DFT results

Compound & Symmetry & Case & Method & Remark & Result \\
\hline
Ni$_{11}$YSi & C2/m & - & DFT (LDA) & - & density of electronic states g(E) within roughly 0.4 eV on either side of the Fermi level 1.646 states/eV per atom; degree of spin polarisation around E$_{F}$ -6.52 %; highest spin moment of any atom 0.087 μ_B \\
Ni$_{2}$B & Fm$\bar{3}$m & neutral Vac$_\text{Ni}$, 24-atom cell & SCAN & - & density of electronic states g(E) within roughly 0.4 eV on either side of the Fermi level 0.344 states/eV per atom \\
Pd$_{2}$Se$_{3}$ & R$\bar{3}$c & (0001) facet, 8.2 Å film & hybrid DFT (HSE06) & - & density of electronic states g(E) within roughly 0.4 eV on either side of the Fermi level 0.615 states/eV per atom \\
Nb$_{3}$TiC$_{2}$N$_{2}$ & I4/mmm & neutral C$_\text{N}$, 32-atom cell & hybrid DFT (HSE06) & - & density of electronic states g(E) within roughly 0.4 eV on either side of the Fermi level 0.320 states/eV per atom \\
AlIn$_{5}$N$_{3}$As$_{3}$ & Cm & neutral Vac$_\text{In}$ (site 2 of 5), 36-atom cell & HISS & - & density of electronic states g(E) within roughly 0.4 eV on either side of the Fermi level 0.134 states/eV per atom \\
Ag$_{3}$RbSe$_{2}$ & C2/m & neutral Ag$_\text{Se}$ (site 1 of 2), 36-atom cell & DFT-PBEsol & - & density of electronic states g(E) within roughly 0.4 eV on either side of the Fermi level 0.138 states/eV per atom \\
NiRh$_{9}$Mn$_{2}$ & P4/mmm & Au$_\text{Ni}$, 1 in 4 & DFT-PBEsol & doubtful & density of electronic states g(E) within roughly 0.4 eV on either side of the Fermi level 1.245 states/eV per atom; degree of spin polarisation around E$_{F}$ 27.94 %; total spin moment per cell 12.35 μ_B; highest spin moment of any atom 2.642 μ_B \\
Hf$_{5}$S$_{3}$Se$_{5}$Te$_{2}$ & P3m1 & neutral S$_\text{Se}$ (site 5 of 5), 45-atom cell & rev-vdW-DF2 & - & density of electronic states g(E) within roughly 0.4 eV on either side of the Fermi level 0.231 states/eV per atom \\
γ′-Co$_{4}$N & - & Zn$_\text{Co}$ (12-fold site), 1 in 32 & TM & - & density of electronic states g(E) within roughly 0.4 eV on either side of the Fermi level 0.980 states/eV per atom; degree of spin polarisation around E$_{F}$ -70.69 %; total spin moment per cell 47.88 μ_B; highest spin moment of any atom 2.002 μ_B \\
Ga$_{3}$Pt$_{3}$Sc & R$\bar{3}$ & neutral Pt$_\text{i}$, 28-atom cell & DFT (r2SCAN) & - & density of electronic states g(E) within roughly 0.4 eV on either side of the Fermi level 0.333 states/eV per atom \\
La$_{3}$Te$_{2}$S & P$\bar{3}$m1 & neutral La$_\text{i}$, 24-atom cell & DFT (r2SCAN) & - & density of electronic states g(E) within roughly 0.4 eV on either side of the Fermi level 0.567 states/eV per atom \\
AlMn & Pm$\bar{3}$m & Ti$_\text{Mn}$, 1 in 16 & r2SCAN+rVV10 & - & density of electronic states g(E) within roughly 0.4 eV on either side of the Fermi level 0.514 states/eV per atom; degree of spin polarisation around E$_{F}$ -35.54 %; highest spin moment of any atom 3.468 μ_B \\
WTaZr$_{2}$C$_{4}$ & P2/m & - & TASK & - & density of electronic states g(E) within roughly 0.4 eV on either side of the Fermi level 0.272 states/eV per atom \\
Mo2WPt6Cu3 & Cmmm & - & DFT (r2SCAN) & - & density of electronic states g(E) within roughly 0.4 eV on either side of the Fermi level 0.534 states/eV per atom \\
Cu$_{2}$AgO$_{4}$ & C2/c & N$_\text{O}$, 1 in 16 & r2SCAN+D4 & - & density of electronic states g(E) within roughly 0.4 eV on either side of the Fermi level 0.343 states/eV per atom \\
GeSiC & P1 & neutral Si-on-Ge antisite (site 4 of 4), 48-atom cell & r2SCAN+SOC & - & density of electronic states g(E) within roughly 0.4 eV on either side of the Fermi level 0.138 states/eV per atom \\
FePd2O6 & - & Ni substituting for Pd in a sheet, 1 in 8 & r2SCAN+rVV10 & doubtful: the cells may be in different spin or electronic states, so their differences needn't come from the stated change & density of electronic states g(E) within roughly 0.4 eV on either side of the Fermi level 0.182 states/eV per atom; degree of spin polarisation around E$_{F}$ -99.44 %; total spin moment per cell 8 μ_B; highest spin moment of any atom 1.830 μ_B \\
TiPdNiSn & F-43m & neutral Ni-on-Pd antisite, 32-atom cell & MS-PBEl & - & density of electronic states g(E) within roughly 0.4 eV on either side of the Fermi level 0.601 states/eV per atom \\
CoRuVSi$_{3}$ & R3m & neutral Ru$_\text{Co}$, 24-atom cell & DFT (r2SCAN) & - & density of electronic states g(E) within roughly 0.4 eV on either side of the Fermi level 0.567 states/eV per atom \\
fcc PuH$_{2}$ & - & neutral C$_\text{i}$, 24-atom cell & MVS & not the ground state & density of electronic states g(E) within roughly 0.4 eV on either side of the Fermi level 0.814 states/eV per atom; degree of spin polarisation around E$_{F}$ 75.18 %; total spin moment per cell 38.19 μ_B; highest spin moment of any atom 4.883 μ_B \\
FeTiBa$_{2}$O$_{6}$ & Fm$\bar{3}$m & Mo$_\text{Ti}$, 1 in 4 & hybrid DFT (HSE06) & - & density of electronic states g(E) within roughly 0.4 eV on either side of the Fermi level 0.112 states/eV per atom; degree of spin polarisation around E$_{F}$ 84.93 %; total spin moment per cell 18 μ_B; highest spin moment of any atom 4.030 μ_B \\
CaCu2O3 & Pmmn & Ni substituting for Ca, 1 in 8 & DFT-PBEsol & doubtful: the cells may be in different spin or electronic states, so their differences needn't come from the stated change & density of electronic states g(E) within roughly 0.4 eV on either side of the Fermi level 0.306 states/eV per atom \\
Ir2Cu2SO5 & Cm & - & DFT (LDA) & - & density of electronic states g(E) within roughly 0.4 eV on either side of the Fermi level 0.576 states/eV per atom \\
ordered Ta$_{0.75}$Nb$_{0.25}$W$_{2}$ & Cm & - & DFT-PBEsol & - & density of electronic states g(E) within roughly 0.4 eV on either side of the Fermi level 0.454 states/eV per atom; VRH shear modulus G 129.3 GPa; E$_{Hill}$ 336.4 GPa; largest normal-mode wavenumber at the simulation cell's Brillouin-zone center 253.2 cm⁻¹; ΔH$_{mix}$ relative to TaW$_{2}$ (Cmcm) and NbW$_{2}$ (Cmcm) 0.290 meV/atom; Poisson's ratio ν$_{H}$ in the Hill approximation 0.301 \\
2H-NbSe$_{2}$ & P6$_{3}$/mmc & - & rev-vdW-DF2 & - & density of electronic states g(E) within roughly 0.4 eV on either side of the Fermi level 0.737 states/eV per atom \\
Hf4AuZnC2 & P-6m2 & B substituting for C, 1 in 8 & r2SCAN+D3(BJ)-ATM & - & density of electronic states g(E) within roughly 0.4 eV on either side of the Fermi level 0.563 states/eV per atom \\
AlZr$_{6}$Te$_{2}$ & P31m & Br$_\text{Te}$, 1 in 6 & DFT (LDA) & - & density of electronic states g(E) within roughly 0.4 eV on either side of the Fermi level 0.818 states/eV per atom \\
Ti$_{2}$S$_{3}$ & P$\bar{3}$1c & neutral S$_\text{i}$, 40-atom cell & HSEsol & - & density of electronic states g(E) within roughly 0.4 eV on either side of the Fermi level 0.361 states/eV per atom \\
PtTe & R$\bar{3}$m & Cr$_\text{Pt}$, 1 in 14 & DFT (r2SCAN) & - & density of electronic states g(E) within roughly 0.4 eV on either side of the Fermi level 0.464 states/eV per atom; degree of spin polarisation around E$_{F}$ -0.55 %; total spin moment per cell 2.893 μ_B; highest spin moment of any atom 3.165 μ_B \\
NiRhMo$_{2}$ & Pmmm & neutral Ni$_\text{Mo}$, 32-atom cell & DFT (r2SCAN) & - & density of electronic states g(E) within roughly 0.4 eV on either side of the Fermi level 0.831 states/eV per atom \\
Ni$_{3}$MnMg$_{2}$ & P6$_{3}$/mmc & neutral Mn$_\text{Ni}$, 36-atom cell & hybrid DFT (HSE06) & - & density of electronic states g(E) within roughly 0.4 eV on either side of the Fermi level 0.361 states/eV per atom; degree of spin polarisation around E$_{F}$ -13.85 %; total spin moment per cell 32.47 μ_B; highest spin moment of any atom 4.024 μ_B \\
Pd$_{2}$Pt$_{3}$Co$_{5}$ & P4/mmm & - & rMGGAC & - & density of electronic states g(E) within roughly 0.4 eV on either side of the Fermi level 0.845 states/eV per atom; degree of spin polarisation around E$_{F}$ -65.87 %; highest spin moment of any atom 2.227 μ_B \\